formula, symmetry, method, mean distance from Bi to its 3 nearest neighbours [Å]
AsBi₅, "Cm, no. 8", r2SCAN+D3(BJ), 2.985